DFT results

CdZn3Se2Te2 in Cmm2 by LDA → calculated band gap E_g 0.4 eV
Li6Sb2SeS5 in P1, No. 1 by PBEsol → average volume per atom 20 Å^3/atom
B1 silver(I) chloride, (001) face, 14.0-Å-thick slab by PBE+D3 → E_vac − E_VBM 5.5 eV; vs experimental value: AgCl (Fm-3m): ionisation energy = 6 eV (photoemission threshold)
Mo4S3Se4Te in Pm, No. 6, As on the Se site (As(Se)) (site 4 of 4), site fraction 1/8 by r2SCAN+D3(BJ) → calculated largest E_g near the Fermi energy 0.376 eV, calculated electronic gap between occupied and empty levels 0.000 eV